First-principles data

Within DFT-r2SCAN, pseudowollastonite-type barium germanate (space group C2/c, monoclinic) is found to have a maximum phonon wavenumber of 869 cm-1, a phonon band centre of 331 cm-1, a ΘD from the first moment of the phonon DOS of 635 K, a widest phononic band gap of 214 cm-1, a zero-point energy of 61.6 meV per atom and a gravimetric heat capacity at constant volume (298 K) of 0.379 J/(g K).